At the HSE06 on r2SCAN geometries level, an O atom (bonded to 1 In and 2 Zn; to 2 In and 2 Zn without the defect; 2.67 Å from the defect) at interstitial H (charge -1; as H on metal; nearest metals Zn at 1.8 Å, In at 1.8 Å, In at 2.6 Å, In at 3.2 Å and Ga at 3.3 Å) in amorphous InGaZnO$_{4}$ (remark: such values missed their lab check; a learned potential made the glass; usually not the lowest form at this charge; includes a lasting rearrangement of the glass) shows an electric quadrupole coupling constant C_Q of the O-17 nucleus of 4.33 MHz.